Simulation summary

DFT-r2SCAN run on Ge(110) with a CaSi overlayer finished: interface energy per unit area = -0.102 J m⁻²